Simulation summary

When an In atom (bonded to 6 O at 2.05 to 2.33 Å) in amorphous oxide with a metal composition of In:Ga:Zn = 4:2:3 (non-defective cell, melt-quench realization 2) is calculated with r2SCAN with semicore states (remark: such values missed their lab check, which had only other elements; a learned potential made the glass), the nuclear quadrupole interaction constant C_Q(¹¹⁵In) is -248 MHz.

We ran r2SCAN+rVV10 on a 3-atom molybdenum nucleus on the clean ZrN(100) surface (lowest-energy flat-lying configuration) and found that its min. d(Mo–Mo), intracluster is 2.37 angstrom, its nearest-neighbor distance to a surface N atom is 2.04 angstrom, its q<sub>B</sub>(cluster) is -0.51 e, its net Hirshfeld spin moment of the cluster is 1.1 μB and its cluster adhesion energy referenced to the unrelaxed gas-phase cluster in its supported shape (positive means bound) is 7.15 eV.

When an O atom (bonded to 1 In and 3 Zn; 3.32 Å from the defect) at an O vacancy (charge 0; the missing O was bonded to 3 In and 2 Zn; nearest metals In at 1.5 Å, Zn at 2.2 Å, Zn at 2.3 Å, In at 2.6 Å and In at 2.6 Å) in amorphous In-Zn mixed oxide with a molar In-to-Zn ratio of 1:5 is calculated with LAK on r2SCAN geometries (remark: such values missed their lab check; a learned potential made the glass; the sign means little, as η is near 1), the C_Q(¹⁷O) is 1.21 MHz.

We ran r2SCAN meta-GGA on a Zn atom (neighbours O at 1.87, 1.89 and 1.90 Å; nearest metal Zn at 3.00 Å; 2.59 Å from the defect) at an O vacancy (charge +2; the missing O was bonded to 2 In, 1 Ga and 1 Zn; nearest metals In at 2.4 Å, In at 2.5 Å, Zn at 2.6 Å, Ga at 2.8 Å and Zn at 2.9 Å) in amorphous oxide with a metal composition of In:Ga:Zn = 2:1:3 (remark: not checked against measurements; a learned potential made the glass; without the cell's charged background, about 0.2 eV higher per unit of positive charge; with the core hole its sign may differ) and found that its Zn 1s XPS binding energy shift (initial-state approximation) referenced to the mean of all Zn sites in the defect-free film is 1.17 eV and its ΔE<sub>B</sub>(Zn 1s, initial state) with respect to the same site in the defect-free cell is 0.77 eV.